- YScGeO5 (space group No. 15), (110) face, terminated by O over YGeO, from the bulk band edges: HSE06 electron affinity 1.9 eV